{"compound": "amorphous indium zinc oxide with an atomic In:Zn ratio of 1:3", "system": "O atom (bonded to 1 In and 3 Zn; 3.25 Å from the defect) at an O vacancy with one H 3.4 Å away (charge -1; as H on metal; the missing O was bonded to 4 Zn; the metals nearest to the vacant site are In at 1.8 Å, Zn at 1.9 Å, Zn at 1.9 Å, Zn at 2.7 Å and Zn at 3.1 Å)", "method": "DFT (r2SCAN)", "remark": "not checked against measurements; a learned potential made the glass; it may ionize in a larger cell; metals trap two of the electrons, and in HSE06 such forms are almost never as stable as charge +1; without the cell's charged background, about 0.2 eV higher per unit of positive charge; with the core hole its sign may differ", "initial-state ΔBE(O 1s) vs. the O mean in the defect-free film [eV]": 0.52, "initial-state chemical shift of the O 1s XPS binding energy from the same atom's defect-free value [eV]": 0.10}